Computed values

Hg$_{2}$Cu$_{4}$Si$_{2}$Te$_{5}$S$_{3}$ [P1, No. 1] by DFT (PBEsol) → enthalpy of mixing ΔH$_{mix}$ from the Pmn21 end members Cu$_{2}$HgSiS$_{4}$ and Cu$_{2}$HgSiTe$_{4}$ 32.89 meV/atom
Hg$_{2}$Cu$_{4}$Si$_{2}$Te$_{7}$S [P1, No. 1] by DFT (PBEsol) → enthalpy of mixing ΔH$_{mix}$ from the Pmn21 end members Cu$_{2}$HgSiS$_{4}$ and Cu$_{2}$HgSiTe$_{4}$ 13.26 meV/atom